{"formula": "LaNbO3", "sg": "P-1, #2", "xc": "r2SCAN", "heat of formation [eV atom⁻¹]": -3.16}